{"formula": "cubic ZrNF", "sg": "F-43m, No. 216", "xc": "HSE06", "calculated minimum vertical band gap [eV]": 5.301}